Simulation summary

crystal  functional  remark  standard deviation over samples of the barrier to long-range migration out of the deepest site, charge state +2 [eV]
oxygen vacancy in amorphous indium–gallium oxide (In:Ga atomic ratio 1:5)  HISS  a learned potential made the glass; not checked against measurements  0.21